Simulation summary

- V$_{14}$CsS$_{4}$ [No. 123]: PBEsol shear elastic modulus 31 GPa, Young's modulus of elasticity 84 GPa
- LaC6N9 [Cmcm]: r²SCAN shear elastic modulus 14 GPa, Young's modulus of elasticity 35 GPa
- In$_{3}$Pt$_{6}$Ca$_{13}$Ba$_{2}$ [No. 12]: r²SCAN shear elastic modulus 19 GPa, Young's modulus of elasticity 48 GPa
- InLa$_{4}$Te$_{3}$ [No. 221]: r2SCAN+rVV10 shear elastic modulus 30 GPa, Young's modulus of elasticity 75 GPa
- Nb5Bi2 [I4/mmm]: r²SCAN shear elastic modulus 22 GPa, Young's modulus of elasticity 60 GPa
- Mg$_{6}$Sb$_{2}$Te$_{3}$ [No. 119]: r2SCAN+rVV10 shear elastic modulus 17 GPa, Young's modulus of elasticity 45 GPa
- SiTeO$_{5}$ [No. 15]: r²SCAN shear elastic modulus 58 GPa, Young's modulus of elasticity 147 GPa
- B20 AlPt [No. 198]: r²SCAN shear elastic modulus 84 GPa, Young's modulus of elasticity 220 GPa
- Zn3TeO6 [Ia-3]: r²SCAN shear elastic modulus 59 GPa, Young's modulus of elasticity 157 GPa
- Ga$_{7}$Co$_{2}$Mg$_{3}$ [No. 15]: r²SCAN shear elastic modulus 48 GPa, Young's modulus of elasticity 121 GPa
- Zr16Si4C5N15 [P3m1]: r²SCAN shear elastic modulus 176 GPa, Young's modulus of elasticity 426 GPa
- Ga$_{3}$Rh$_{4}$Nb [No. 11]: r²SCAN shear elastic modulus 73 GPa, Young's modulus of elasticity 197 GPa
- IrCaSi [No. 62]: PBEsol shear elastic modulus 59 GPa, Young's modulus of elasticity 153 GPa
- Bi$_{6}$PdY$_{12}$Se$_{5}$ [No. 12]: r²SCAN shear elastic modulus 37 GPa, Young's modulus of elasticity 93 GPa
- Lu$_{4}$Ba$_{3}$O$_{9}$ [No. 146]: r²SCAN shear elastic modulus 58 GPa, Young's modulus of elasticity 149 GPa
- PbFe$_{7}$(SO$_{4}$)$_{8}$(OH)$_{7}$·H$_{2}$O [No. 1]: r2SCAN+U+rVV10 shear elastic modulus 35 GPa, Young's modulus of elasticity 88 GPa
- Cu17AlP9 [Pmm2]: r²SCAN shear elastic modulus 49 GPa, Young's modulus of elasticity 131 GPa
- WTiB$_{2}$ [No. 38]: r²SCAN shear elastic modulus 240 GPa, Young's modulus of elasticity 565 GPa
- Co$_{6}$CsGe$_{8}$ [No. 191]: r²SCAN shear elastic modulus 35 GPa, Young's modulus of elasticity 86 GPa
- Ga$_{3}$AsS$_{3}$ [No. 160]: r²SCAN shear elastic modulus 36 GPa, Young's modulus of elasticity 90 GPa
- NiTi$_{3}$ [No. 223]: r²SCAN shear elastic modulus 39 GPa, Young's modulus of elasticity 108 GPa
- AlZnAu [No. 216]: r²SCAN shear elastic modulus 19 GPa, Young's modulus of elasticity 53 GPa
- Ac$_{3}$GeSe$_{2}$ [No. 71]: r²SCAN shear elastic modulus 35 GPa, Young's modulus of elasticity 87 GPa
- NiPt [I41/amd]: r²SCAN shear elastic modulus 77 GPa, Young's modulus of elasticity 209 GPa